Calculated properties

| formula | space group | theory | lightness in the CIE L*a*b* color space | CIE a* | CIELAB b* (+ yellow, − blue) | C* (CIELAB color) |
|---|---|---|---|---|---|---|
| Eu2SnS4 | #55 | r2SCAN+rVV10 | 55 | -2 | -2 | 3 |
| ZrPdAl | #189 | r2SCAN meta-GGA | 81 | -2 | 4 | 4 |
| CaIrPtGa2 | #129 | r2SCAN meta-GGA | 82 | -3 | 3 | 4 |
| ZrNb2Sb | #63 | r2SCAN meta-GGA | 77 | 2 | 0.00 | 2 |
| Ta2PdSe4S2 | C2/m | r2SCAN+rVV10 | 66 | -1 | 1 | 2 |
| Ni2Sc3B2N3 | #139 | r2SCAN meta-GGA | 63 | -5 | -2 | 5 |
| YHf2P3 | #71 | r2SCAN meta-GGA | 62 | 0.00 | -5 | 5 |
| LuNi2Ge2 | #139 | r2SCAN meta-GGA | 69 | 4 | -1 | 4 |
| Fe3Si | Fm-3m | r2SCAN meta-GGA | 84 | -3 | 7 | 8 |
| La2Pt3InGa4 | P-4m2 | r2SCAN meta-GGA | 77 | 0.00 | 3 | 3 |
| Sc3Ni7Si4 | C2/m | r2SCAN meta-GGA | 79 | 0.00 | 4 | 4 |
| Sr2PdAs2 | #12 | r2SCAN+rVV10 | 67 | -1 | -2 | 2 |
| LaSc2Cu | #123 | r2SCAN meta-GGA | 84 | -2 | 3 | 4 |
| Mg5Pd6Sn | #65 | r2SCAN meta-GGA | 81 | 3 | 19 | 20 |
| AgGa | #187 | r2SCAN meta-GGA | 92 | 0.00 | 3 | 3 |
| Sr2Cu3InSn4 | #115 | r2SCAN meta-GGA | 77 | -3 | 0.00 | 3 |
| CaLaNi6Pd2B2 | P6/mmm | r2SCAN meta-GGA | 80 | -3 | 1 | 3 |
| GdZnTl | P63/mmc | r2SCAN meta-GGA | 78 | 0.00 | 4 | 4 |
| Ba2Sr3Ga5Sn | P-6m2 | r2SCAN meta-GGA | 78 | -5 | 5 | 7 |
| HfTi | #63 | r2SCAN meta-GGA | 81 | 1 | 3 | 3 |
| YCu6Ga4 | #187 | r2SCAN meta-GGA | 83 | 0.00 | 8 | 8 |
| Sr2Zn3Ga | #69 | r2SCAN meta-GGA | 85 | -1 | 22 | 22 |
| Sr2Au4Zn3Ga | #115 | r2SCAN meta-GGA | 88 | 0.00 | 1 | 1 |
| SrCuIn | #12 | r2SCAN meta-GGA | 81 | -4 | 12 | 12 |
| LaZn2 | #227 | r2SCAN meta-GGA | 86 | 2 | 1 | 2 |
| LaTiSn3 | #194 | r2SCAN meta-GGA | 81 | -2 | 4 | 5 |
| V4FeRu3 | #47 | r2SCAN meta-GGA | 80 | 0.00 | -5 | 5 |
| CaPd3Sb | #74 | r2SCAN meta-GGA | 80 | 0.00 | 5 | 5 |
| MgRhIrSn | F-43m | r2SCAN meta-GGA | 75 | 0.00 | 3 | 3 |
| La2Pd4AlSi3 | P-4m2 | r2SCAN meta-GGA | 76 | 1 | 6 | 6 |
| ZrZnGaAl | #47 | r2SCAN meta-GGA | 77 | -2 | -4 | 5 |
| TiNbTe4 | #10 | r2SCAN+rVV10 | 64 | -4 | 0.00 | 4 |